First-principles data

| Compound | System | Functional | Remark | Mean initial-state Hf 4f binding energy shift relative to the average in the amorphous HfO2 interior [eV] | Lowest initial-state Hf 4f BE shift with respect to the average line position inside the a-HfO2 [eV] | max initial-state ΔEB(Hf 4f) relative to the average EB inside the amorphous HfO2 [eV] |
|---|---|---|---|---|---|---|
| HfO2/SiO2/Si0.5Ge0.5(001) (channel strained to Si) | model's 18 Hf atoms bonded to six O in the amorphous HfO2 in a stack | PBEsol on HSE06 geometries | atoms' shifts narrowly missed their lab check; one small model of the interface; the alloy is an ordered stand-in; the frozen core made Hf's shifts 21% too large in test molecules | -0.04 | -0.41 | 0.23 |